transition-state theory on r2SCAN+rVV10 gives the reaction Zr(NMe2)4 → Zr(NMe2)3* + NMe2* (Zr(NMe2)4 = tetrakis(dimethylamido)zirconium) at a full inhibitor layer of acetylacetone (enol) (bound by Hacac → C5H7O2* + ½ H2; 2.7 per nm²), less one molecule per cell, on bare Cu(111) (1.48 nm² cell, gas at 10 Pa) (remark: not checked against measurements; the inhibitors move aside, over an unknown barrier; with estimated vibrations) a log10 of the forward prefactor in s⁻¹ at 250 °C, with the adsorbed state as the initial state of 13.1 and a log10 of the rate constant from the adsorbed state in s⁻¹ at 250 °C of 8.1.
transition-state theory on r2SCAN+rVV10 predicts that the reaction [C5HF6O2]* + MoCl5 → Cl* + [C5HF6O2]MoCl4 at a full inhibitor layer of hexafluoroacetylacetone (enol) (bound by Hhfac + NH2* → C5HO2F6* + NH3; 1.7 per nm²) on amorphous Si3N4 with 4.3 NH2 and 4.3 NH per nm² (1.16 nm² cell, gas at 10 Pa) (remark: not checked against measurements; a higher saddle may lie on the way; its edge-sharing tetrahedra may be unusually reactive; one patch of a glass that a learned potential made; the slab has a lower form; with estimated vibrations) has a log10 of the forward prefactor in s⁻¹ at 400 °C, with the adsorbed state as the initial state of 11.5 and a log10 of the rate constant from the adsorbed state in s⁻¹ at 400 °C of -6.2.